First-principles data

With r2SCAN, we obtain for Ta incorporated on the Si sublattice in 3C-silicon carbide (F-43m) (q = +1) an off-centre shift of tantalum relative to the lattice site of 0.00 Å.